Computed values

orthorhombic yttrium silver palladium oxide (YAg3PdO4) [Pnma] by DFT-HSE06 -> computed least direct gap 2.40 eV, density 7.18 g/cm³
monoclinic AlIn2AsP2 [P2] by r2SCAN+rVV10 -> computed least direct gap 0.77 eV